[rev-vdW-DF2] reaction H2* → 2 H* on Ru(0001) precovered with 1.3 PhEt per nm², 1.59 nm² cell, PhEt: ethylbenzene (remark: this method missed its lab check on clean surfaces' barriers; the clean surface's cell may differ in width): ΔE_TS relative to the clean surface (gas-phase reference for both) = 0.07 eV
[optB88-vdW//rev-vdW-DF2] the reaction HCOOH* + Cl* → HCOO* + HCl* on Mo(110) precovered with 5.3 Cl per nm², 1.12 nm² cell (remark: the same calculation in rev-vdW-DF2 missed its lab check on clean surfaces' barriers; only an estimate, as no saddle converged): ΔE_TS relative to the clean surface (gas-phase reference for both) = 0.73 eV
[rev-vdW-DF2] the reaction O2* → 2 O* on Ir(111) precovered with 1.9 (MeCp) per nm², 1.61 nm² cell (remark: this method missed its lab check on clean surfaces' barriers; the clean surface's cell may differ in width): ΔE_TS relative to the clean surface (gas-phase reference for both) = -0.21 eV
[rev-vdW-DF2] reaction RhCp(CO)2* → Rh(CO)2* + (Cp)* on Rh(111) precovered with 1.9 (Cp) per nm², 1.57 nm² cell (remark: this method missed its lab check on clean surfaces' barriers; DFT didn't follow the whole path; the clean surface's value is doubtful; it binds differently on the clean surface): ΔE_TS relative to the clean surface (gas-phase reference for both) = 0.48 eV
[r2SCAN+rVV10//rev-vdW-DF2] reaction Cu(hfac)(vtms)* → Cu(hfac)* + vtms* on Al-terminated θ-CuAl2(001) precovered with 5.5 CH3 per nm², 1.83 nm² cell, hfac: hexafluoroacetylacetonate, vtms: vinyltrimethylsilane, SiC5H12 (remark: the same calculation in rev-vdW-DF2 missed its lab check on clean surfaces' barriers; the saddle has no imaginary mode on a rigid slab; the surface itself rearranges; the layer rearranges into a higher form than its reference, and a lower one may exist; the clean surface's value is doubtful; further bonds break past the saddle): ΔE_TS relative to the clean surface (gas-phase reference for both) = 1.35 eV
[r2SCAN+rVV10//rev-vdW-DF2] the reaction Al(CH3)3* → Al(CH3)2* + CH3* on Al/Ni-terminated NiAl(110) precovered with 7.5 CH3 per nm², 0.94 nm² cell (remark: the same calculation in rev-vdW-DF2 missed its lab check on clean surfaces' barriers; the barrier may be too high, as the path starts above the reactants' lowest state; the saddle has no imaginary mode on a rigid slab; it binds differently on the clean surface): ΔE_TS relative to the clean surface (gas-phase reference for both) = 1.42 eV
[optB88-vdW//rev-vdW-DF2] splitting of surface-bound MoBr2 into adsorbed MoBr and one bromine adatom on the silicon-terminated (112) face of tetragonal MoSi2 precovered with 12.1 oxygen atoms per square nanometer, 1.24 nm² cell (remark: the same calculation in rev-vdW-DF2 missed its lab check on clean surfaces' barriers; the layer has a lower arrangement that the search missed; the saddle has no imaginary mode on a rigid slab; the surface itself rearranges; may include a further rebuilding of the surface): ΔE_TS relative to the clean surface (gas-phase reference for both) = 2.07 eV